First-principles data

| compound | symmetry | system | method | remark | IP [eV] | measured |
|---|---|---|---|---|---|---|
| Ga2InAsSb2 | P3m1 | (11-20) surface, 8.6 Å film | revPBE+D3 | - | 4.43 | - |
| (001)-oriented pyrite-type AlHO2 surface | - | 7.1 Å film | GGA-PBE | - | 6.87 | - |
| PbPt2S3Se5Sn | - | two-dimensional crystal | GGA-PBE | doubtful | 5.74 | - |
| ε-GaTe | - | two-dimensional crystal, 1 layer | rev-vdW-DF2 | - | 5.53 | GaTe (C2/m): ionisation energy = 4.95 eV |
| LaNbO4 | I41/a | (001) surface, 5.8 Å film | GGA-PBEsol | - | 6.80 | - |
| (100)-oriented Bi5GaIn4 surface | No. 119 | 7.2 Å film | WC | - | 4.05 | - |
| (010)-oriented InN3Sc2 surface | No. 71 | 6.8 Å film | GGA-PBE | - | 3.82 | - |
| BiSbSeTe2 | No. 6 | two-dimensional crystal, 2 layers | r²SCAN+D3(BJ) | doubtful | 4.92 | - |
| (11-20)-oriented beta-NaS surface | - | 11.3 Å film | GGA-PBE | - | 4.17 | - |
| (11-20)-oriented AlAsGaN surface | No. 160 | 5.3 Å film | GGA-PBEsol | - | 4.84 | - |
| (110)-oriented BaF4Zn surface | No. 36 | 8.0 Å film | r²SCAN | - | 6.42 | - |
| GeAs | - | sheet | r²SCAN | - | 5.50 | - |
| r-BN | R3m | sheet, 2 layers | optB86b-vdW | doubtful | 5.87 | - |
| (010)-oriented Ba2O3Pd surface | No. 71 | 8.3 Å film | r²SCAN+rVV10 | - | 3.22 | - |
| Cl6CoIr | - | Mo(Ir) in a sheet, 1 in 4 | GGA-PBE | - | 6.04 | - |
| (010)-oriented alpha-PbO2-type GeO2 surface | - | 13.5 Å film | GGA-PBEsol | - | 7.76 | - |
| ClCs | - | (110) slab, about 14 Å thick, with I for the outermost Cl | GGA-PBE | - | 5.05 | - |
| Li3LaCSe | P3m1 | (11-20) surface, 4.0 Å film | GGA-PBE | - | 2.92 | - |
| BiAsO4 | I41/a | (001) surface, 11.9 Å film | RPBE | - | 7.19 | - |
| (0001)-oriented corundum-type In2O3 surface | No. 167 | 4.8 Å film | HSE06@PBE | - | 6.75 | In2O3 (Ia-3): ionisation energy = 8.15 eV |
| BiSb3SeTe5 | Cm | sheet, 1 layer | r²SCAN+rVV10 | - | 5.12 | - |
| (11-20)-oriented CuPt-ordered As2GaIn surface | - | 12.5 Å film | PBEsol+D3 | - | 4.84 | - |
| (010)-oriented O3SSr surface | No. 11 | 10.5 Å film | r²SCAN | - | 5.98 | - |
| zinc-blende AlAs | F-43m | (110) surface, 16.1 Å film | HSE06@PBE | - | 5.73 | AlAs (F-43m): ionisation energy = 6 eV |